Computed values

compound & symmetry & observed & theory & result \\
\hline
tetragonal Br5CdK3 & I4/mcm, no. 140 & - & r²SCAN+rVV10 shifted to the HSE06 gap & refractive index at long wavelengths 1.74; electronic permittivity 3.04; refractive index at 589 nm 1.78; birefringence at long wavelengths 0.022; birefringence at 589 nm 0.024; Abbe number 30 \\
triclinic C16H32N4O8S2 & P-1, no. 2 & - & r²SCAN+rVV10 shifted to the HSE06 gap & refractive index at long wavelengths 1.69; electronic permittivity 2.86; refractive index at 589 nm 1.73; birefringence at long wavelengths 0.220; birefringence at 589 nm 0.262; Abbe number 22 \\
RuBi4Cl2 & I4/m & - & r²SCAN+rVV10 shifted to the HSE06 gap & refractive index at long wavelengths 3.37; electronic permittivity 11.4; refractive index at 589 nm 4.06; birefringence at long wavelengths 0.147; birefringence at 589 nm 0.291; onset of direct absorption at 1 per μm 1.42 eV \\
orthorhombic Cs2LiP & Cmcm, no. 63 & - & r²SCAN+rVV10 shifted to the HSE06 gap & refractive index at long wavelengths 2.45; electronic permittivity 5.98; refractive index at 589 nm 3.08; birefringence at long wavelengths 0.049; birefringence at 589 nm 0.185; onset of direct absorption at 1 per μm 2.16 eV \\
rhombohedral LaNaPo2 & R-3m, no. 166 & - & r²SCAN+rVV10 shifted to the HSE06 gap & refractive index at long wavelengths 2.75; electronic permittivity 7.57; refractive index at 589 nm 3.23; birefringence at long wavelengths 0.157; birefringence at 589 nm 0.284; onset of direct absorption at 1 per μm 2.61 eV \\
BaAl2Se4 & I422 & - & r²SCAN+rVV10 shifted to the HSE06 gap & refractive index at long wavelengths 2.22; electronic permittivity 4.94; refractive index at 589 nm 2.31; birefringence at long wavelengths 0.072; birefringence at 589 nm 0.083; Abbe number 19 \\
orthorhombic BaCoHo2O5 & Pnma, no. 62 & - & r²SCAN+U shifted to the HSE06 gap & refractive index at long wavelengths 2.02; electronic permittivity 4.08; refractive index at 589 nm 2.06; birefringence at long wavelengths 0.035; birefringence at 589 nm 0.040; Abbe number 35 \\
oxide argyrodite BrLi6O5P & - & - & r²SCAN shifted to the HSE06 gap & refractive index at long wavelengths 1.65; electronic permittivity 2.72; refractive index at 589 nm 1.67; Abbe number 58; onset of direct absorption at 1 per μm 7.08 eV; computed onset above band gap 0.01 eV \\
trigonal F6SnSr & P312, no. 149 & - & r²SCAN shifted to the HSE06 gap & refractive index at long wavelengths 1.40; electronic permittivity 1.96; refractive index at 589 nm 1.41; birefringence at long wavelengths 0.010; birefringence at 589 nm 0.010; Abbe number 93 \\
monoclinic CoCsSe3Ti & P21/m, no. 11 & - & r²SCAN+rVV10 shifted to the HSE06 gap & refractive index at long wavelengths 3.19; electronic permittivity 10.1; refractive index at 589 nm 3.03; birefringence at long wavelengths 1.004; birefringence at 589 nm 0.171; onset of direct absorption at 1 per μm 0.98 eV \\
monoclinic C14H10MnN6Ni & C2/m, no. 12 & - & r²SCAN+rVV10 shifted to the HSE06 gap & refractive index at long wavelengths 1.74; electronic permittivity 3.02; refractive index at 589 nm 1.78; birefringence at long wavelengths 0.179; birefringence at 589 nm 0.189; Abbe number 23 \\
orthorhombic AgCrF8Li2 & Cmmm, no. 65 & - & r²SCAN+U shifted to the HSE06 gap & refractive index at long wavelengths 1.71; electronic permittivity 2.93; refractive index at 589 nm 1.79; birefringence at long wavelengths 0.323; birefringence at 589 nm 0.443; onset of direct absorption at 1 per μm 3.06 eV \\
monoclinic I6Sn2Sr & C2/m, no. 12 & - & r²SCAN+rVV10 shifted to the HSE06 gap & refractive index at long wavelengths 2.35; electronic permittivity 5.53; refractive index at 589 nm 2.54; birefringence at long wavelengths 0.066; birefringence at 589 nm 0.091; Abbe number 8.5 \\
monoclinic AcK3Nd2Te6 & C2/m, no. 12 & - & r²SCAN+rVV10 shifted to the HSE06 gap & refractive index at long wavelengths 2.45; electronic permittivity 6.00; refractive index at 589 nm 2.74; birefringence at long wavelengths 0.156; birefringence at 589 nm 0.271; onset of direct absorption at 1 per μm 2.71 eV \\
KNaPa2O6 & R3 & - & r²SCAN shifted to the HSE06 gap & refractive index at long wavelengths 1.92; electronic permittivity 3.69; refractive index at 589 nm 1.96; birefringence at long wavelengths 0.001; birefringence at 589 nm 0.001; Abbe number 36 \\
BaSnSi3O9 & P-6c2 & refractive index 1.685 (pabstite, at 589 nm, in the basal plane) & r²SCAN shifted to the HSE06 gap & refractive index at long wavelengths 1.63; electronic permittivity 2.66; refractive index at 589 nm 1.64; birefringence at long wavelengths 0.017; birefringence at 589 nm 0.017; Abbe number 70 \\